| crystal | symmetry | case | theory | remark | result |
|---|---|---|---|---|---|
| cubic ScAl2 | Fd-3m | 0.2 at% Sc above stoichiometry | PBEsol + dilute-defect thermodynamics | the same calculation in r2SCAN missed its lab check on diffusion in compounds; a lower path may exist | apparent activation energy for interstitial-mediated diffusion at 300 °C, Al interstitial, formation plus migration 4.27 eV; apparent activation energy for interstitial-mediated diffusion at 300 °C, Sc interstitial, formation plus migration 3.95 eV |
| cubic ScAl3 | Pm-3m | 0.2 at% Al above stoichiometry | r²SCAN + dilute-defect thermodynamics | this method missed its lab check on diffusion in compounds; no saddle was resolved above the path's highest minimum; the saddle point is unconfirmed | apparent activation energy for interstitial-mediated diffusion at 300 °C, Al interstitial, formation plus migration 2.74 eV |